Simulation summary

formula & space group & method & remark & formation energy [eV/atom] \\
\hline
BiInSc$_{4}$N$_{2}$ & #187 & BEEF-vdW & doubtful: it includes the strain energy of another functional's geometry & -1.1 \\
ScHfAg4 & P4/mmm & HSE06 & doubtful: it includes the strain energy of another functional's geometry & -0.2 \\
ZnMg$_{2}$Ba$_{3}$ & #123 & r2SCAN+SOC & doubtful: it includes the strain energy of another functional's geometry & -0.1 \\
BaGe$_{2}$ & #212 & LDA & doubtful: it includes the strain energy of another functional's geometry & -0.6 \\
In$_{4}$Ca$_{9}$ & #87 & PET-OMat-S (machine-learned potential) & - & -0.3 \\
CdBeHg2Te4 & I-42m & PET-MAD-S 1.6 (machine-learned potential) & - & -0.4 \\
SrNi2Si2N & I4/mmm & GGA-PBEsol & - & -0.8 \\
Nb$_{3}$Hf$_{3}$B$_{4}$ & #38 & r²SCAN & - & -0.6 \\
HgInAu$_{4}$Ag$_{2}$Mg$_{4}$ & #10 & rev-vdW-DF2 & doubtful: it includes the strain energy of another functional's geometry & -0.4 \\
Ta$_{4}$HfSi$_{3}$ & #140 & r2SCAN+SOC & doubtful: it includes the strain energy of another functional's geometry & -0.6 \\
Hg2MgZnSe4 & I-4 & LDA & doubtful: it includes the strain energy of another functional's geometry & -0.6 \\
Ag5SF4 & I4/m & r²SCAN & doubtful: it includes the strain energy of another functional's geometry & -1.0 \\